{"formula": "uncovered (111) face of rhodium", "case": "surface Rh atom (bonded to 9 Rh, and to Mg of the adsorbate; level with the adsorbate-free surface's top heavy atom; one of 2 alike) beside intact adsorbed MgCp2, adsorbed at a surface density of 1.01 × 10¹⁴ per cm²", "xc": "r2SCAN ΔSCF on r2SCAN+rVV10 geometries", "remark": "its lab check passed, but had no case like this; partly dissociated, with a bond stretched by over 18%; at best metastable, as a reacted form is lower", "BE(Rh 3d5/2) relative to the Fermi edge with single-line experimental calibration [eV]": 306.73, "XPS chemical shift of Rh 3d5/2 from the substrate component [eV]": -0.49, "initial-state contribution to the Rh 3d5/2 core-level shift relative to the substrate peak [eV]": -0.59, "Rh 3d5/2 core-level shift from the substrate line (final-state part only) [eV]": 0.10}